Computed values

the Boltzmann equation for a metal (on r²SCAN's electron-phonon coupling, with PBEsol's spin-orbit correction) gives hafnium disilicide (Fddd, No. 70) (spin-orbit: if heavy) a phonon-limited resistivity at 300 K of 11.91 μΩ cm, a phonon-limited resistivity at 300 K along the best direction in r2SCAN, with any correction for spin-orbit coupling of 10.66 μΩ cm, a ratio of the highest to the lowest resistivity by direction in r2SCAN, with any correction for spin-orbit coupling of 1.20, a mean free path of electrons at 300 K of 11.6 nm, a Drude lifetime of the electrons at 300 K in r2SCAN, with any correction for spin-orbit coupling of 12.1 fs and a resistivity at 300 K of a square wire 8 nm wide in r2SCAN, with any correction for spin-orbit coupling of 22.0 μΩ cm. In the lab, HfSi2 (Cmcm) shows a resistivity of 45 μΩ cm (single crystal, high-purity bulk).
phonons alone in r²SCAN, at 300 K predicts that Sr3Ni4As4 (C2/m) (spin-orbit: if heavy) has a phonon-limited resistivity at 300 K of 79.14 μΩ cm and a mean free path of electrons at 300 K in r2SCAN, with any correction for spin-orbit coupling of 2.9 nm.
the Boltzmann equation for a metal (on r²SCAN's electron-phonon coupling, with PBEsol's spin-orbit correction) gives Sc$_{5}$SbSe$_{5}$ (Cm, No. 8) (spin-orbit: if heavy) a phonon-limited resistivity at 300 K of 33.74 μΩ cm, a phonon-limited resistivity at 300 K along the best direction in r2SCAN, with any correction for spin-orbit coupling of 31.27 μΩ cm, a ratio of the highest to the lowest resistivity by direction in r2SCAN, with any correction for spin-orbit coupling of 1.14, a mean free path of electrons at 300 K in r2SCAN, with any correction for spin-orbit coupling of 6.4 nm, a Drude lifetime of the electrons at 300 K in r2SCAN, with any correction for spin-orbit coupling of 11.9 fs and a resistivity at 300 K of a square wire 8 nm wide in r2SCAN, with any correction for spin-orbit coupling of 59.3 μΩ cm.
the Boltzmann equation for a metal (on r²SCAN's electron-phonon coupling, with PBEsol's spin-orbit correction) predicts that Ti$_{5}$Re$_{4}$Al (P4/m, No. 83) (spin-orbit: if heavy) has a phonon-limited resistivity at 300 K of 39.48 μΩ cm, a phonon-limited resistivity at 300 K along the best direction in r2SCAN, with any correction for spin-orbit coupling of 21.04 μΩ cm, a ratio of the highest to the lowest resistivity by direction in r2SCAN, with any correction for spin-orbit coupling of 3.34, a mean free path of electrons at 300 K in r2SCAN, with any correction for spin-orbit coupling of 4.1 nm, a Drude lifetime of the electrons at 300 K in r2SCAN, with any correction for spin-orbit coupling of 11.4 fs and a resistivity at 300 K of a square wire 8 nm wide in r2SCAN, with any correction for spin-orbit coupling of 27.8 μΩ cm.
phonons alone in PBEsol, with the spins held in order, at 300 K gives Fe3Zn5 (P4/mmm) a phonon-limited resistivity at 300 K of 14.84 μΩ cm and a phonon-limited mean free path of electrons at 300 K of 11.8 nm.
phonons alone in PBEsol, with the spins held in order, at 300 K gives Cu2MnSe4 (P-3m1) a phonon-limited resistivity at 300 K of 53.26 μΩ cm and a phonon-limited mean free path of electrons at 300 K of 10.5 nm.
phonons alone in r²SCAN, at 300 K gives Sc2AsS (I41/amd) (spin-orbit: if heavy) a phonon-limited resistivity at 300 K of 18.95 μΩ cm and a mean free path of electrons at 300 K in r2SCAN, with any correction for spin-orbit coupling of 7.8 nm.
phonons alone in r²SCAN, at 300 K predicts that Nb$_{4}$GaC$_{2}$ (P6$_{3}$/mmc, No. 194) (spin-orbit: if heavy) has a phonon-limited resistivity at 300 K of 20.89 μΩ cm and a mean free path of electrons at 300 K of 11.6 nm.
phonons alone in PBEsol, with the spins held in order, at 300 K predicts that Heusler Co$_{2}$MnSi has a phonon-limited resistivity at 300 K of 10.57 μΩ cm and a phonon-limited mean free path of electrons at 300 K of 12.8 nm. Measurements on Co2MnSi (Fm-3m) find a resistivity of 21.7 μΩ cm (full-Heusler, 300 K, given as conductivity).
phonons alone in PBEsol, with the spins held in order, at 300 K gives Zr$_{3}$FeCo$_{8}$ (P-4m2, No. 115) a phonon-limited resistivity at 300 K of 55.97 μΩ cm and a phonon-limited mean free path of electrons at 300 K of 4.4 nm.
phonons alone in r²SCAN, at 300 K predicts that NbVGeC (P6$_{3}$mc, No. 186) (spin-orbit: if heavy) has a phonon-limited resistivity at 300 K of 30.36 μΩ cm and a mean free path of electrons at 300 K in r2SCAN, with any correction for spin-orbit coupling of 5.1 nm.
phonons alone in PBEsol, with the spins held in order, at 300 K gives bcc iron (Im-3m, No. 229) a phonon-limited resistivity at 300 K of 5.92 μΩ cm and a phonon-limited mean free path of electrons at 300 K of 11.0 nm. As measured, it has a resistivity of 9.71 μΩ cm (alpha).
phonons alone in r²SCAN, at 300 K gives Ti$_{3}$CN$_{2}$ (P-3m1, No. 164) (spin-orbit: if heavy) a phonon-limited resistivity at 300 K of 16.62 μΩ cm and a mean free path of electrons at 300 K in r2SCAN, with any correction for spin-orbit coupling of 4.9 nm.
phonons alone in r²SCAN, at 300 K gives YZr$_{3}$N$_{4}$ (Cmmm, No. 65) (spin-orbit: if heavy) a phonon-limited resistivity at 300 K of 17.64 μΩ cm and a mean free path of electrons at 300 K in r2SCAN, with any correction for spin-orbit coupling of 5.7 nm.
phonons alone in r²SCAN, at 300 K gives Zr$_{4}$GaGe$_{7}$ (Pmm2, No. 25) (spin-orbit: if heavy) a phonon-limited resistivity at 300 K of 28.00 μΩ cm and a mean free path of electrons at 300 K in r2SCAN, with any correction for spin-orbit coupling of 11.9 nm.
phonons alone in r²SCAN, at 300 K predicts that CaLaZn$_{10}$ (P6/mmm, No. 191) (spin-orbit: if heavy) has a phonon-limited resistivity at 300 K of 19.07 μΩ cm and a mean free path of electrons at 300 K in r2SCAN, with any correction for spin-orbit coupling of 8.5 nm.
the Boltzmann equation for a metal (on r²SCAN's electron-phonon coupling, with PBEsol's spin-orbit correction) predicts that HfZr$_{3}$N$_{4}$ (R-3m, No. 166) (spin-orbit: if heavy) has a phonon-limited resistivity at 300 K of 17.46 μΩ cm, a phonon-limited resistivity at 300 K along the best direction in r2SCAN, with any correction for spin-orbit coupling of 16.77 μΩ cm, a ratio of the highest to the lowest resistivity by direction in r2SCAN, with any correction for spin-orbit coupling of 1.14, a mean free path of electrons at 300 K in r2SCAN, with any correction for spin-orbit coupling of 4.6 nm, a Drude lifetime of the electrons at 300 K in r2SCAN, with any correction for spin-orbit coupling of 4.4 fs and a resistivity at 300 K of a square wire 8 nm wide in r2SCAN, with any correction for spin-orbit coupling of 25.6 μΩ cm.
the Boltzmann equation for a metal (on r²SCAN's electron-phonon coupling, with PBEsol's spin-orbit correction) predicts that MgNi$_{2}$Sn$_{2}$ (P-3m1, No. 164) (spin-orbit: if heavy) has a phonon-limited resistivity at 300 K of 8.71 μΩ cm, a phonon-limited resistivity at 300 K along the best direction in r2SCAN, with any correction for spin-orbit coupling of 6.21 μΩ cm, a ratio of the highest to the lowest resistivity by direction in r2SCAN, with any correction for spin-orbit coupling of 1.76, a mean free path of electrons at 300 K in r2SCAN, with any correction for spin-orbit coupling of 23.3 nm, a Drude lifetime of the electrons at 300 K in r2SCAN, with any correction for spin-orbit coupling of 27.7 fs and a resistivity at 300 K of a square wire 8 nm wide in r2SCAN, with any correction for spin-orbit coupling of 16.9 μΩ cm.
phonons alone in r²SCAN, at 300 K predicts that Ca$_{2}$HoZn$_{3}$ (P4/mmm, No. 123) (spin-orbit: if heavy) has a phonon-limited resistivity at 300 K of 26.38 μΩ cm and a mean free path of electrons at 300 K in r2SCAN, with any correction for spin-orbit coupling of 5.3 nm.